Mo3Si (trimolybdenum silicide) in Pm-3n, Os dissolved, chemical-potential range limited by precipitation of the pure elements or by vacancies forming spontaneously, without other compounds as competing phases by DFT-r2SCAN (remark: not checked against measurements; a lower, disordered structure isn't counted; this route is in doubt) -> equilibrium activation energy of diffusion as an interstitial, from its most stable site (Mo-rich) 7.70 eV, equilibrium activation energy of diffusion as an interstitial, from its most stable site (Si-rich) 7.81 eV
Ni2Si (dinickel silicide) in Pnma, Pd dissolved, chemical-potential range limited by precipitation of the pure elements or by vacancies forming spontaneously, without other compounds as competing phases by optB86b-vdW on r2SCAN geometries (remark: not checked against measurements; this route is in doubt) -> equilibrium activation energy of diffusion as an interstitial, from its most stable site (Ni-rich) 4.07 eV, equilibrium activation energy of diffusion as an interstitial, from its most stable site (Si-rich) 4.85 eV
TiSi2 (titanium disilicide) in Fddd, Os dissolved, chemical-potential range limited by precipitation of the pure elements or by vacancies forming spontaneously, without other compounds as competing phases by optB86b-vdW on r2SCAN geometries (remark: not checked against measurements) -> equilibrium activation energy of diffusion as an interstitial, from its most stable site (Ti-rich) 2.55 eV, equilibrium activation energy of diffusion as an interstitial, from its most stable site (Si-rich) 4.12 eV
W2C (ditungsten carbide) in P-31m, Mn dissolved, chemical-potential range limited by precipitation of the pure elements or by vacancies forming spontaneously, without other compounds as competing phases by DFT-r2SCAN (remark: not checked against measurements; this route is in doubt) -> equilibrium activation energy of diffusion as an interstitial, from its most stable site (W-rich) 5.24 eV, equilibrium activation energy of diffusion as an interstitial, from its most stable site (C-rich) 5.28 eV
Ta2C (tantalum hemicarbide) in P-3m1, Cr dissolved, chemical-potential range limited by precipitation of the pure elements or by vacancies forming spontaneously, without other compounds as competing phases by DFT-r2SCAN (remark: not checked against measurements) -> equilibrium activation energy of diffusion as an interstitial, from its most stable site (Ta-rich) 6.70 eV, equilibrium activation energy of diffusion as an interstitial, from its most stable site (C-rich) 7.80 eV
ZrB2 (zirconium diboride) in P6/mmm, In dissolved, chemical-potential range limited by precipitation of the pure elements or by vacancies forming spontaneously, without other compounds as competing phases by PBEsol on r2SCAN geometries (remark: not checked against measurements; may not be converged with the cell's size; this route is in doubt) -> equilibrium activation energy of diffusion as an interstitial, from its most stable site (Zr-rich) 10.67 eV, equilibrium activation energy of diffusion as an interstitial, from its most stable site (B-rich) 13.17 eV
HfC (hafnium carbide) in Fm-3m, Sn dissolved, chemical-potential range limited by precipitation of the pure elements or by vacancies forming spontaneously, without other compounds as competing phases by PBEsol on r2SCAN geometries (remark: not checked against measurements) -> equilibrium activation energy of diffusion as an interstitial, from its most stable site (Hf-rich) 8.33 eV, equilibrium activation energy of diffusion as an interstitial, from its most stable site (C-rich) 9.54 eV
Ta in Im-3m, dissolved Zn by RPBE on r2SCAN geometries (remark: the same calculation in r2SCAN missed its lab check) -> equilibrium activation energy of diffusion as an interstitial, from its most stable site 3.66 eV
TaN (tantalum nitride) in P-62m, Os dissolved, chemical-potential range limited by precipitation of the pure elements or by vacancies forming spontaneously, without other compounds as competing phases by optB86b-vdW on r2SCAN geometries (remark: not checked against measurements; may not be converged with the cell's size; this route is in doubt) -> equilibrium activation energy of diffusion as an interstitial, from its most stable site (Ta-rich) 7.14 eV, equilibrium activation energy of diffusion as an interstitial, from its most stable site (N-rich) 9.82 eV
TiB2 in P6/mmm, dissolved Cd, rich limits set by the pure elements or spontaneous vacancies, ignoring other compounds by DFT-r2SCAN (remark: not checked against measurements; may not be converged with the cell's size; this route is in doubt) -> equilibrium activation energy of diffusion as an interstitial, from its most stable site (Ti-rich) 9.12 eV, equilibrium activation energy of diffusion as an interstitial, from its most stable site (B-rich) 12.28 eV